tetragonal Nb2PtPd9 in P4/mmm, Pt_{Nb}^{×} center, 24-atom supercell, referenced to the pure elements by HSE (remark: doubtful: it includes the strain energy of another functional's geometry) -> defect formation enthalpy ΔHf 1.71 eV
cubic vanadium trifluoride in Pm-3m, neutral vanadium self-interstitial, 32-atom cell, F-rich growth conditions by r²SCAN (remark: doubtful) -> defect formation enthalpy ΔHf 14.17 eV
CoC4N2H4Cl2, neutral N-on-C antisite in a sheet, 26-atom cell, from the pure elements by SevenNet-0 (machine-learned potential) -> defect formation enthalpy ΔHf 0.25 eV
hexagonal Sc5Ir3 in P6_3/mcm, O_{i}^{×} center, 32-atom cell, Ir-rich growth conditions by SevenNet-l3i5 (machine-learned potential) -> defect formation enthalpy ΔHf -4.12 eV
trigonal ordered Sn0.3125Ge0.625Si0.0625 in P3m1, Li_{i}^{×} center, 48-atom supercell, referenced to the pure elements by GGA-PBEsol (remark: doubtful) -> defect formation enthalpy ΔHf -0.20 eV
triclinic CdZn7S6Se2 in P1, V_{S}^{×} center (site 1 of 6), 32-atom supercell, referenced to the pure elements by HSE (remark: doubtful: it includes the strain energy of another functional's geometry) -> defect formation enthalpy ΔHf 3.26 eV
tetragonal Mg2MoPd9 in P4/mmm, Pd_{Mo}^{×} center, 48-atom supercell, referenced to the pure elements by HSE (remark: doubtful: it includes the strain energy of another functional's geometry) -> defect formation enthalpy ΔHf 0.09 eV
hexagonal Rb2Mo3As3 in P-6m2, V_{Rb}^{×} center (site 1 of 2), 32-atom supercell, referenced to the pure elements by MACE-MPA-0 (machine-learned potential) -> defect formation enthalpy ΔHf 1.23 eV
hexagonal KAs4O6Br in P6/mmm, V_{As}^{×} center, 36-atom supercell, referenced to the pure elements by HSE (remark: doubtful) -> defect formation enthalpy ΔHf 6.51 eV
rhombohedral Cu5Ge in R32, V_{Cu}^{×} center (next to 9 Cu and 3 Ge), 24-atom cell, Cu-rich growth conditions by PET-OMAD-S (machine-learned potential) -> defect formation enthalpy ΔHf 0.62 eV
Nb3AlC in Cmcm, neutral Al-on-Nb antisite (15-fold site), 30-atom cell, from the pure elements by PET-OMAD-S (machine-learned potential) -> defect formation enthalpy ΔHf 1.09 eV
cubic TcSi in P2_13, Si_{Tc}^{×} center, 32-atom cell, Tc-rich growth conditions by HSE (remark: doubtful: it includes the strain energy of another functional's geometry) -> defect formation enthalpy ΔHf 2.93 eV